| Crystal | Space group | System | Theory | Result |
|---|---|---|---|---|
| tetragonal Sn4SbTe3 (101) | I4/mmm, #139 | - | r2SCAN+rVV10 | surface energy γ 0.42 J/m2 |
| betaI-Li2CoSiO4 | - | - | r2SCAN+U, with HSE06's ε∞ | highest zone-centre phonon wavenumber with the longitudinal-optical (LO) correction 1013 cm^-1 |
| LaSF | P4/nmm | - | DFT (r2SCAN) | formation energy -3.46 eV atom⁻¹ |
| orthorhombic La2InTe | Cmcm, #63 | - | DFT (r2SCAN) | rigidity modulus 28 GPa; Young's modulus (Y) 71 GPa |
| monoclinic Y2HgO4 | C2/m, #12 | - | r2SCANh | theoretical energy band gap 3.58 eV |
| antiperovskite Ca3GeN | - | - | DFT (r2SCAN) | formation energy -0.87 eV atom⁻¹ |
| orthorhombic TaTe5 | Cmcm, #63 | wavelength: 633, thickness: 10 | DFT (r2SCAN) | minimum plasma energy over polarizations 0.72 eV; ratio of the two largest principal plasma energies (smaller/larger) 0.86; optical reflectance for 633 nm light 42 %; LSPR quality factor −ε′/ε″ (λ = 633 nm) 0.00; CIE 1976 lightness (L*) 71; color coordinate a* -1 |
| tetragonal CsAcNb2O7 | P4/mmm, #123 | - | DFT (r2SCAN) | formation energy -3.12 eV atom⁻¹ |
| monoclinic VFe3Si2 | C2/m, #12 | - | DFT (r2SCAN) | formation energy -0.33 eV atom⁻¹ |
| cubic ErCu2In (100) | Fm-3m, #225 | - | DFT (PBEsol) | surface energy γ 1.50 J/m2 |
| orthorhombic Cs3Na2Cl5 | Immm, #71 | - | a photodiode's simulation (drift-diffusion, with HSE06's gap and AMSET on r2SCAN's bands) | quantum efficiency at a wavelength of 213 nm 0.00 % |
| orthorhombic ZrOsSi | Pnma, #62 | - | DFT (r2SCAN) | V/N 16.2 Å³ per atom |